With r²SCAN, we obtain for Er4Os7Ge6 (Im-3m) a phonon-limited resistivity at 300 K along the most conductive direction (r2SCAN) of 109.67 μΩ-cm.